Compound  Space group  Method  Volume that the loosest Li atom takes up [Å³]  Change of the cell's net moment with one Li atom removed [μB]
KLi2BO3  Pnma  DFT (r2SCAN)  -3.7  1